An arsenic atom occupying a sulfur lattice site in monoclinic BaCoSO (P21/m, #11) (on 1 of 8 sublattice sites) was studied in r²SCAN+rVV10, where its net spin moment of the cell equals 1 μB and its largest spin moment on one atom equals 2.366 μB.
Within DFT-r2SCAN, tetragonal Ru4CuAl5 (1 1 0) (P4/m, #83) (thickness t = 9.3 Å) is found to have a work function of 4.31 eV.
Within DFT-r2SCAN, orthorhombic TiNbO4 (1 0 0) (Pmma, #51) (thickness t = 5.8 Å) is found to have a surface energy of 0.25 J/m².
monoclinic Mn2TiSe4 (0 1 0) (Cm, #8) (thickness t = 7.0 Å) was studied in DFT-HSE06, where its magnetic moment equals 1.43 μB per atom.
monoclinic Cu8Sn3 (C2/m, #12) was studied in DFT-r2SCAN, where its mean distance from Cu to its 12 nearest neighbours equals 2.731 Å.
Within DFT-r2SCAN, a molybdenum atom occupying a tungsten lattice site in beta-WB (Cmcm, #63) (on 1 of 14 sublattice sites) is found to have a lattice constant a of 3.160 Å, a lattice constant b of 8.456 Å, a lattice constant c of 3.096 Å, a mean distance from the doped site to its 7 nearest neighbours of 2.353 Å and a change in volume per atom of -0.041 %.
monoclinic InHf3Zr2N4 (Cm, #8) was studied in DFT-PBEsol, where its volume equals 14.1 Å³ per atom.
Within DFT-PBEsol, the (100) surface of ZrNiCuSi2 (I-4m2) (3.7 Å film) is found to have a density of states within about 0.2 eV of the Fermi level of 0.624 states/eV per atom.
Within BEEF-vdW, orthorhombic TiIn2 (1 0 0) (Cmmm, #65) (thickness t = 8.5 Å) is found to have a work function of 4.41 eV.
Within DFT-r2SCAN, the (100) surface of Ti6MoCu (I4/mmm) (8.6 Å film) is found to have a density of states within about 0.2 eV of the Fermi level of 0.871 states/eV per atom.
HfVMnSi2 (C2/m) was studied in DFT-HSE06, where its computed band gap equals 0.00 eV.
A (110) film of Ta5Mo4Co (thickness ≈ 9 Å, Ru substituted for the outermost Co) was studied in DFT-PBEsol, where its density of states within about 0.2 eV of the Fermi level equals 0.802 states/eV per atom, its spin polarisation near the Fermi level equals -3.20 % and its largest spin moment on one atom equals 0.696 μB.
tetragonal V3Mo4 (1 0 0) (I4/mmm, #139) (thickness t = 6.1 Å) was studied in DFT-PBEsol, where its work function equals 4.06 eV.
CoPtAl2 (P4/mmm) was studied in DFT-HSE06 (remark: doubtful: it includes the strain energy of another functional's geometry), where its energy of mixing from CoAl and PtAl in the Pm-3m structure equals 17.22 meV/atom.
The (001) surface of Ti2WCu4Al (P21/m) (11.3 Å film) was studied in PBEsol+DMFT, where its computed band gap equals 0.00 eV.
Within DFT-r2SCAN, monoclinic Cd6Te4SSe (Cm, #8) is found to have a computed band gap of 1.02 eV.